Formula; System; Functional; Remark; Result
aqueous reaction of H₃PO₄ with Si(NH₂)₂F–NH₂ (a molecular model of silicon nitride) to cleave the Si–N linkage; 3 further explicit waters, etchant at 1 mol/L, associative path; LC-ωPBE-D3(BJ)/SMD//B3LYP-D4; "this method missed its lab check; ωB97M-V's Si-N barriers are far below those from measured etch rates"; "Gibbs energy of activation at 25 °C taken as the largest increase from the reactants or any preceding minimum 49.7 kJ/mol; log10 of the per-bond transition state theory rate in s⁻¹ at 25 °C in 1 M etchant 4.1"
gaseous Cu(PF3); name: (trifluorophosphine)copper; ωB97X-D3(BJ); -; "Hirshfeld charge on Cu -0.07 e; Hirshfeld charge q(PF₃) 0.07 e; Hirshfeld spin population ρ_spin(Cu) 0.89; Hirshfeld spin population on the trifluorophosphine ligand 0.11"